gaseous RhCp(CO)(NMe3), name: carbonyl(cyclopentadienyl)(trimethylamine)rhodium / G0W0@ωB97X-D3(BJ)//ωB97X-D3(BJ) (remark: not checked against measurements) / binding energy of occupied level 25 (counted from the highest, with levels of like energy grouped): 23.5 eV / binding energy of occupied level 26 (counted from the highest, with levels of like energy grouped): 26.5 eV / binding energy of occupied level 27 (counted from the highest, with levels of like energy grouped): 29.4 eV / binding energy of occupied level 28 (counted from the highest, with levels of like energy grouped): 33.0 eV